Computed values

[PBEsol] IrLi2KH6 in P-3m1, trigonal: GH = 9.77 GPa, modulus of elasticity (Hill average) = 25.56 GPa, C11 = 53.40 GPa, C12 = 10.15 GPa, C13 = -0.63 GPa
[SevenNet-0 (machine-learned potential)] Al3PtCo2 in P3m1, trigonal: GH = 42.53 GPa, modulus of elasticity (Hill average) = 115.8 GPa, C11 = 206.2 GPa, C12 = 117.5 GPa, C13 = 90.47 GPa, C33 = 244.7 GPa
[PBEsol] GaAgMgSe3 in Cm, monoclinic: GH = 14.92 GPa, modulus of elasticity (Hill average) = 41.06 GPa, Voigt-Reuss-Hill Poisson ratio ν_VRH = 0.376, aggregate compressional wave velocity VP = 3.933 km/s, transverse sound velocity vt of the polycrystalline aggregate = 1.756 km/s
[SevenNet-l3i5 (machine-learned potential)] Fe3InCd2 in P4/mmm: GH = 43.61 GPa, modulus of elasticity (Hill average) = 118.2 GPa, C11 = 185.9 GPa, C12 = 101.0 GPa, C13 = 121.3 GPa, C33 = 164.3 GPa
[r²SCAN] SnIn2MgN4 in I-42m, tetragonal, keeping the MgIn2GeN4 lattice: GH = 52.27 GPa, modulus of elasticity (Hill average) = 143.8 GPa, C11 = 235.6 GPa, C12 = 170.2 GPa, C13 = 179.1 GPa
[r²SCAN] HgAsP in P3m1, trigonal (remark: doubtful: it relaxed to a cell whose proportions differ from the given one's by over 8%): GH = 12.42 GPa, modulus of elasticity (Hill average) = 31.93 GPa, C11 = 95.99 GPa, C12 = 18.34 GPa, C13 = 7.43 GPa
[PET-OMat-S (machine-learned potential)] WTaSi3C5 in P3m1, trigonal: GH = 75.58 GPa, modulus of elasticity (Hill average) = 201.8 GPa, C11 = 356.9 GPa, C12 = 101.4 GPa, C13 = 126.3 GPa, C33 = 428.9 GPa
[MACE-MPA-0 (machine-learned potential)] Sn2LaNaO6 in P4/mmm, tetragonal: GH = 75.06 GPa, modulus of elasticity (Hill average) = 193.6 GPa, C11 = 280.2 GPa, C12 = 75.96 GPa, C13 = 99.44 GPa, C33 = 270.2 GPa
[EAM (force field)] Mg4Au4Pt in I4/mmm, tetragonal (remark: doubtful: it relaxed to a cell whose proportions differ from the given one's by over 8%): GH = 19.14 GPa, modulus of elasticity (Hill average) = 53.53 GPa, C11 = 119.0 GPa, C12 = 56.28 GPa, C13 = 83.35 GPa, C33 = 113.5 GPa
[MACE-MPA-0 (machine-learned potential)] PtCo in P4/nmm, tetragonal: GH = 102.8 GPa, modulus of elasticity (Hill average) = 271.7 GPa, C11 = 430.5 GPa, C12 = 127.1 GPa, C13 = 203.3 GPa, C33 = 356.9 GPa; vs measured: PtCo (phase not stated): Young's modulus = 196.13 GPa (tempered after quenching, partly ordered)
[PET-OMat-S (machine-learned potential)] LuY4P5 in I4/m, tetragonal: GH = 57.48 GPa, modulus of elasticity (Hill average) = 140.4 GPa, C11 = 181.6 GPa, C12 = 42.20 GPa, C13 = 28.05 GPa, C33 = 196.0 GPa
[MEAM (force field)] Ni (nickel): GH = 93.11 GPa, modulus of elasticity (Hill average) = 239.8 GPa, C11 = 261.7 GPa, C12 = 151.1 GPa, C44 = 132.0 GPa, Voigt-Reuss-Hill Poisson ratio ν_VRH = 0.287; vs measured: shear modulus = 75 GPa (fcc), Young's modulus = 205 GPa (fcc, polycrystal), C11 = 246.5 GPa (cubic, single crystal, 298 K), C12 = 150 GPa (fcc, single crystal), C44 = 118.5 GPa (single crystal, 298 K, demagnetised), Poisson's ratio = 0.31 (293 K)